Compound	Space group	Method	Calculated electronic band gap [eV]	measured
CdTe	P42/mnm	r2SCAN	1.30	CdTe (F-43m): band gap = 1.44 eV (298 K)